Simulation summary

Formula, System, Theory, Remark, Core-level Al 2p3/2 binding-energy shift (relative to the substrate's own line) [eV]
amorphous Al2O3 with 7.2 F per nm², "surface Al atom (bonded to 4 O, and to Cl of the adsorbate; 3.1 Å below the adsorbate-free surface's top heavy atom) beside reacted HfCl4 (split into Cl3Hf (on F and O) and Cl (on Al)), coverage 0.90 per nm²", HSE06 ΔSCF on r²SCAN+rVV10 geometries, "its lab check passed, but had no case like this; one small patch, and a learned potential made the glass; the surface is metastable, as it has a lower form; other products may be lower", -0.34